First-principles data

Calculations on tetragonal AuSnSb (P4/nmm, No. 129) with revTPSS (remark: doubtful: it includes the strain energy of another functional's geometry) yield a total energy with respect to the F-43m-ordered phase of 6.141 meV per atom.

With DFT (LDA), we obtain for tetragonal HfPtCuIn (P4222, No. 93) (remark: doubtful: it includes the strain energy of another functional's geometry) a total energy with respect to the F-43m-ordered phase of 137.5 meV per atom.